- OH-containing amorphous SiO2 (OH/Si molar ratio 1/6, cell composition Si36O75H6), reaction Si-O + H2S → Si-SH + H-O of one molecule with one Si-O bond, for one 1.61 Å Si–O bond selected for low product energy, attacked Si coordinated by 4 O, leaving O by 2 Si, Si–O–Si angle 141°: r²SCAN+rVV10 (remark: not checked against measurements; the glass is a bond-switching model) energy of the unreacted molecule adjacent to the bond vs. the isolated molecule and guest-free glass -0.31 eV